First-principles data

K₂Pd₃Se₄ (110) surface (#69), 10.9 Å thick layer
functional: SevenNet-0 (machine-learned potential)
E_surf: 0.42 J/m²

GaAlBAs₃ (010) surface (#8), 3.8 Å thick layer
functional: DFT-r2SCAN
ionization potential: 5.58 eV

Na₅InS₄ (#11), neutral sodium vacancy (site 3 of 4), calculated in a cell of 40 atoms
functional: DFT (LDA)
remark: doubtful
net spin magnetization integrated over the cell: 0.239 Bohr magnetons
maximum spin magnetic moment on a single atom: 0.030 Bohr magnetons

TiAu₂Ga (#123)
functional: TM
density of states within about 0.4 eV of the Fermi energy: 0.611 states/eV per atom
electron spin polarization in an energy window around EF: 6.87 %
maximum spin magnetic moment on a single atom: 0.663 Bohr magnetons

Ca₄MgGa₃ (#123), neutral gallium vacancy (site 3 of 3), 32-atom supercell, elemental reference states
functional: DFT-HSE06
remark: doubtful: it includes the strain energy of another functional's geometry
formation energy E_f: 0.90 eV

Ti₂Rh (#63), neutral rhodium vacancy, calculated in a cell of 36 atoms
functional: DFT-HSE06
density of states within about 0.4 eV of the Fermi energy: 0.560 states/eV per atom

D022 NbPd₃ (#139), cadmium on the niobium site, doped with 11.1% cadmium
functional: DFT (LDA)
density of states within about 0.4 eV of the Fermi energy: 0.537 states/eV per atom

TiNb₃C₂As₂ (11-20) surface (#156), 8.2 Å thick layer
functional: optB88-vdW
density of states within about 0.2 eV of the Fermi energy: 0.572 states/eV per atom

TaMo₁₅Ga₈C₈ (#156)
functional: optB88-vdW
density of states within about 0.4 eV of the Fermi energy: 0.587 states/eV per atom

GaAlSb2 (Pmn21)
functional: PET-OMat-S (machine-learned potential)
elastic-constant Debye temperature TD: 258.8 K

CsK₂Cu₃Sb₂ (#166), neutral cesium vacancy, calculated in a cell of 32 atoms
functional: DFT-r2SCAN
avg. 1NN radial relaxation around the defect (+ outward, − inward): 0.026 Å
largest displacement of a host atom: 0.348 Å

TaRhCu₂Ni₂ (#44)
functional: DFT-HSE06
theoretical band gap: 0.00 eV

ZnInNO (#29), neutral indium vacancy, 32-atom supercell, elemental reference states
functional: r2SCAN+D3(BJ)
formation energy E_f: 6.19 eV

Ru₂Rh (10-11) surface (#164), 9.2 Å thick layer
functional: OFR2
vacuum work function: 4.82 eV

TiSiO₄ (#113)
functional: rigid-ion Morse (force field)
elastic modulus C44: 127.5 GPa
polycrystalline Poisson's ratio ν (Hill average): 0.274
longitudinal sound speed in the polycrystalline material: 10.35 km s⁻¹
polycrystalline transverse sound velocity: 5.775 km s⁻¹
elastic-constant Debye temperature TD: 907.5 K

Y2AgCu4Ga3 (P-4m2), neutral Ga vacancy (5-fold site), 30-atom cell, from the pure elements
functional: PET-OMat-S (machine-learned potential)
formation energy E_f: 1.29 eV